At the r2SCAN meta-GGA level, Hf4Ir3Cu (Pmm2) shows a real part of the relative permittivity at 633 nm of 3.6 and a dielectric loss factor ε″ at 633 nm wavelength of 19.

At the r2SCAN+rVV10 level, La7CoCl12 (R-3) shows a basal-plane hole effective mass of 2.4 m_0 and an effective hole mass along the crystallographic c axis of 7.3 m_0.

According to r2SCAN+rVV10, Cs2Pt3NpS6 (Fmmm) has a me* along c of 6.2 m_0 and an electron effective mass along a of 18 m_0.

According to r2SCAN+rVV10, La5Te5S (C2/m) has a (ρλ)_max (worst transport axis) of 37.5 ×10⁻¹⁶ Ω m².